{"compound": "amorphous-phase MgSiO₃", "system": "reaction Si-O + H2 → Si-H + H-O of one molecule with one Si-O bond, single bond site chosen for a low-lying transition state (Si–O, 1.56 Å), Si attacked with 4 O bonded, O leaving with 1 Si and 1 Mg bonded at 144° to the bond, molecule in place but unreacted", "method": "r2SCAN+rVV10", "remark": "a learned potential made the glass", "Bader charge on the attacked Si atom [e]": 3.24, "AIM charge on the departing oxygen atom [e]": -1.60, "Bader charge of the molecule's attacking hydrogen [e]": -0.04, "net Bader charge on the transferring H [e]": 0.03}
{"compound": "CH₂CHCH₂O(ads) on Ni(111)", "method": "rev-vdW-DF2", "remark": "this method missed its lab check", "formation energy relative to CH₄(g), H₂O(g) and H₂(g) [eV]": 2.65}
{"compound": "Ti(HCl)CpNCl2 adsorbed on N/Ti-terminated TiN(100)", "method": "rev-vdW-DF2", "remark": "some starts fell apart, so it may be short-lived", "max. C-C bond length (adsorbate) [Å]": 1.47, "internal Ti-H bond length of the adsorbate [Å]": 2.04, "longest Ti–Cl bond in the adsorbed species [Å]": 2.92, "internal Cl-H bond length of the adsorbate [Å]": 1.31, "internal Ti-N bond length of the adsorbate [Å]": 1.76}
{"compound": "exit-channel complex of the gas-phase Al(C₂H₅)₃ + O → Al(C₂H₄)(C₂H₅)₂ + OH abstraction", "system": "triplet state", "method": "ωB97M-V//ωB97X-D3(BJ)", "remark": "not checked against measurements", "H − H(separated reactants) at 298 K [kJ/mol]": -287.9}
{"compound": "gaseous Ti(OMe)4(NHMe2)", "system": "name: (dimethylamine)tetramethoxotitanium", "method": "ωB97M-V//ωB97X-D3(BJ)", "remark": "DFT may falsely share the charge between the ion's pieces", "energy of the optimised cation (weakly bound fragments) relative to the cation at the neutral geometry [eV]": -1.54}
{"compound": "SiMe3(NMe2) adsorbed on bare NiO(100)", "system": "coverage 0.73 per nm², intact", "method": "r2SCAN+rVV10", "remark": "no Hubbard U", "total Bader charge summed over the adsorbate atoms, net of nuclear charge [e]": 0.09, "ΔE_vac on adsorption [eV]": -0.74, "size of the Hirshfeld-partitioned spin moment on the adsorbed species [Bohr magnetons]": 0.03}
{"compound": "interstitial H near the Si(110)/SiO₂ interface", "system": "5.2 Å from interface 2 in a-SiO₂, bonded to 1 O for q = +1 and to 1 Si for q = -1", "method": "r²SCAN", "remark": "one site in one model; shallow levels aren't counted", "q for all E_F within the Si band gap [e]": 1}
{"compound": "(110) face of GaAs with no preadsorbed species", "system": "etch step (*As)2(*AsH)GaF → the surface without it + GaF(g) (GaF leaving; once the site has reacted with 1 HF), 1.35 nm² surface cell", "method": "r2SCAN+rVV10", "remark": "its k-points omit Γ, so the gap may be too wide", "HOMO level of the slab before the etch step (E_vac = 0) [eV]": -5.75, "vacuum-referenced lowest unoccupied eigenvalue of the slab prior to the step [eV]": -4.04, "vacuum-aligned highest occupied level of the product slab, free of gaseous products [eV]": -5.48, "vacuum-aligned lowest unoccupied level of the product slab, free of gaseous products [eV]": -4.13}
{"compound": "gas-phase oxidative addition WCp2 + Cl2 → WCp2Cl2", "method": "PBE0-D3(BJ)//ωB97X-D3(BJ)", "remark": "the same calculation in ωB97M-V missed its lab check on activation energies; spin-contaminated; strong spin-orbit coupling is left out", "Δ‡H at 298 K (singlet PES, referenced to separated reactants) [kJ/mol]": 7.7}
{"compound": "gaseous Sb(NH2)2", "system": "name: diamidoantimony", "method": "binary-encounter-Bethe (BEB) theory on G0W0 levels//ωB97X-D3(BJ)", "remark": "not checked against measurements", "⟨σ_ion v⟩ for Maxwellian electrons at kT_e = 2 eV [m³/s]": 9e-16, "⟨σ_ion v⟩ for Maxwellian electrons at kT_e = 3 eV [m³/s]": 4.8e-15, "⟨σ_ion v⟩ for Maxwellian electrons at kT_e = 5 eV [m³/s]": 2.3e-14, "⟨σ_ion v⟩ for Maxwellian electrons at kT_e = 10 eV [m³/s]": 9.3e-14}
{"compound": "H₃PO₄-mediated Si–O bond scission in the SiO₂ model cluster Si(OSiH₃)F₂-OSiH₃ in water", "system": "microsolvated by 6 extra waters, 1 mol/L etchant, associative route", "method": "B3LYP-D4/C-PCM", "remark": "this method missed its lab check", "free energy rise between the two structures that determine the ωB97M-V barrier (25 °C) [kJ/mol]": 59.4}
{"compound": "Al₂O₃(0001) (α phase, hydroxylated, terminal OH: 5.1 nm⁻², bridging OH: 5.1 nm⁻²)", "system": "reacted HBr (split into Br (on Al) and H (on O)), θ = 0.73 nm⁻²", "method": "r2SCAN on r2SCAN+rVV10 geometries", "remark": "other products may be lower", "ΔVL on adsorption with respect to the adsorbate-free substrate [eV]": -0.24}
{"compound": "(2×2)-O/Ru(0001) (0.25 ML, hcp hollow)", "system": "surface O atom (bonded to 3 Ru, and to Hf of the adsorbate; 0.3 Å above the adsorbate-free surface's top heavy atom) beside reacted Hf(MeCp)2Me(OMe) (split into C13H17HfO (on O) and CH3 (on Ru)), θ = 0.57 nm⁻²", "method": "PBEsol ΔSCF on r2SCAN+rVV10 geometries", "remark": "its lab check passed, but had no case like this; other products may be lower", "BE(O 1s) relative to the Fermi edge with single-line experimental calibration [eV]": 530.77}
{"compound": "Ga₂O₃ with an amorphous structure", "system": "O atom (bonded to 3 Ga; 3.44 Å from the defect) at an O vacancy (charge 0; the missing O was bonded to 3 Ga; nearest metals Ga at 1.6 Å, Ga at 1.8 Å, Ga at 2.1 Å, Ga at 3.1 Å and Ga at 3.3 Å)", "method": "HSE06 on r2SCAN geometries", "remark": "such values missed their lab check; a learned potential made the glass", "NQCC C_Q for ¹⁷O [MHz]": 6.44}
{"compound": "polar Pca2₁ HfO₂ containing La on 12.5% of cation sites together with compensating O-site vacancies on 3.12% of O sites", "system": "uniform cation-plane-crossing switching path through Pbcm (oxygen crosses), (001) film, ε_biax = -2%, one quasirandom Hf₂₈La₄O₆₂ cell", "method": "PBEsol", "remark": "not checked against measurements; the polar phase is strongly distorted", "ferroelectric switching barrier [meV per formula unit]": 177.0, "ΔE(reversed − initial), same dopant site occupancy [meV per formula unit]": 69.3, "half the switched polarization along c [μC/cm2]": 78.6}
{"compound": "amorphous In-Zn mixed oxide with a molar In-to-Zn ratio of 1:3", "system": "In atom (bonded to 5 O; 3.27 Å from the defect) at an O vacancy (charge 0; the missing O was bonded to 1 In and 3 Zn; nearest metals In at 1.7 Å, Zn at 1.8 Å, Zn at 2.1 Å, Zn at 2.5 Å and In at 3.3 Å)", "method": "LAK on r2SCAN geometries", "remark": "such values missed their lab check, which had only other elements; a learned potential made the glass; it may ionize in a larger cell", "¹¹⁵In quadrupolar coupling constant C_Q [MHz]": 290}